* Ba$_{2}$RuZnN (P4/mmm): r²SCAN calculated bandgap 0.00 eV
* Sc$_{3}$In$_{3}$Ga$_{2}$N$_{8}$ (P2/m), (010) biaxial strain, ε = +2.4%: HSE calculated bandgap 2.03 eV
* epsilon-TiO, (10-10) biaxial strain, ε = -1.6%: HSE calculated bandgap 0.00 eV
* ordered HgS$_{0.5}$Te$_{0.5}$ (Pmn2$_{1}$), P = 1.5 GPa: B3PW91 calculated bandgap 0.31 eV
* ordered LiCl$_{0.5}$I$_{0.5}$ (I-42d), (001) biaxial strain, ε = -3%: AM05 calculated bandgap 4.62 eV
* ordered AlAs$_{0.4}$P$_{0.6}$ (R3m): r2SCAN+D3(BJ)-ATM calculated bandgap 1.64 eV
* Y$_{2}$NO (R-3m): HSE calculated bandgap 0.00 eV
* β-MoSi$_{2}$, (10-10) biaxial strain, ε = -2.4%: mBJ calculated bandgap 0.00 eV
* monoclinic ZnHg3SSeTe2 (No. 8): HSE calculated bandgap 0.40 eV
* zinc blende CdS: PBEsol+D3 calculated bandgap 1.26 eV; vs experiment: band gap 2.42 eV (sphalerite, 298 K)
* AgNiSb2 (P-3m1): HISS calculated bandgap 0.00 eV
* Ca$_{4}$NAsTe (Cmcm): DD-r2SCANH calculated bandgap 1.83 eV
* ordered Mg$_{0.5}$Hg$_{0.5}$Se (P3m1): MN12-SX calculated bandgap 0.95 eV
* Rb4K4SeS3 (Pm): HSE calculated bandgap 3.10 eV
* Mg$_{2}$Ge$_{2}$P$_{3}$Bi (C2): DD-RSH-CAM calculated bandgap 1.32 eV
* TiPdPb (F-43m), on the lattice of TiPdSn: r2SCANh calculated bandgap 0.82 eV